Computed values

1. Sr2AgAuPd2Si4 (#21): SevenNet-l3i5 (machine-learned potential) heat of formation -0.56 eV atom⁻¹
2. AuCuSi (#216): SCAN+rVV10 heat of formation -0.09 eV atom⁻¹
3. La6Al2CO (#225): GGA-PBEsol heat of formation -0.81 eV atom⁻¹
4. TiPtNiZn (#119): MACE-MPA-0 (machine-learned potential) heat of formation -0.65 eV atom⁻¹
5. ScGaAl2N4 (#25): BLYP (remark: doubtful: it includes the strain energy of another functional's geometry) heat of formation -1.23 eV atom⁻¹
6. OsGaOCl4 (#12): r²SCAN+rVV10 heat of formation -0.87 eV atom⁻¹
7. NaGeP (P3m1): RPA@r²SCAN heat of formation -0.35 eV atom⁻¹
8. Fe3PbSi2 (#187): BEEF-vdW heat of formation 0.17 eV atom⁻¹
9. Cd2Zn3Se4Te (#160): SevenNet-0 (machine-learned potential) heat of formation -0.61 eV atom⁻¹
10. AgCr4NiSe8 (F-43m): PET-OMat-S (machine-learned potential) heat of formation -0.43 eV atom⁻¹
11. ZrAuCu (#187): MACE-MPA-0 (machine-learned potential) heat of formation -0.37 eV atom⁻¹
12. RbAgSe (#194): r²SCAN heat of formation -0.82 eV atom⁻¹
13. MgCrO4 (Cmcm): r²SCAN heat of formation -2.23 eV atom⁻¹ [experiment: MgCrO4 (phase not stated): formation enthalpy = -318.3 kcal/mol]
14. CaPbCdO2ICl (#8): MS-B86bl heat of formation -1.44 eV atom⁻¹
15. PdGeSi (I4mm): LAK heat of formation 0.25 eV atom⁻¹
16. In2Al3As3Sb2 (#44): r²SCAN heat of formation -0.38 eV atom⁻¹
17. Ba2Sr2CuPdO4Se2 (#119): GGA-PBEsol heat of formation -1.81 eV atom⁻¹
18. Pb2Zn2S3Se (R-3m): r²SCAN heat of formation -0.58 eV atom⁻¹
19. HgAt2 (#137): LDA heat of formation -0.36 eV atom⁻¹
20. HfZrLiZn (#99): PET-OMat-S (machine-learned potential) heat of formation 0.05 eV atom⁻¹
21. ZrPtZn (#189): PET-OMat-S (machine-learned potential) heat of formation -0.84 eV atom⁻¹
22. Hf4InPC2 (#187): HSE heat of formation -1.01 eV atom⁻¹
23. Zr4AsN2S (#187): r²SCAN heat of formation -1.69 eV atom⁻¹
24. Hg4SSe2Te (Amm2): GGA-PBEsol heat of formation -0.17 eV atom⁻¹